First-principles data

With DFT-HSE06, we obtain for HfZrTi2As2 (Cmcm, No. 63) a volume of 17.3 Å³ per atom.